DFT results

Compound & Symmetry & Case & Functional & Remark & Result \\
\hline
Ga3PAs2 & Cm & Cm ordered phase, 50% dissimilar pairs & PBE0@PBE & - & calculated electronic band gap 2.33 eV \\
FeCo3B4 & Pm & - & PET-OMat-S (machine-learned potential) & - & cell volume per atom 7.8 Å³ per atom \\
Ga3Te2Se & - & sheet, +1.5% biaxial strain in its plane & PBE0@PBE & - & calculated electronic band gap 2.65 eV \\
ZrTi3Si2Ge2 & Pm & at 16 GPa & r2SCAN & - & cell volume per atom 14.7 Å³ per atom \\
wurtzite gallium nitride & P63mc & (11-20) in-plane biaxial strain of -1.5% & MACE-MPA-0+D3(BJ) (machine-learned potential) & - & wavenumber of the lowest-lying optical phonon at the Brillouin zone centre (negative if imaginary) 131.1 cm-1 \\
Al6N3PAs2 & Cm & - & PBEsol & - & distance from nitrogen to the closest atom in its first coordination shell 1.884 Å; longest N–X distance (X = first-shell neighbor) 2.031 Å \\
MnFeNi6 intermetallic & P4/mmm & (110) in-plane biaxial strain of +1.2% & PBEsol & - & net magnetic moment μ 1.24 μB/atom \\
TiMoCN & Cm & - & PBE & doubtful: it includes the strain energy of another functional's geometry & ΔEf -0.53 eV atom⁻¹ \\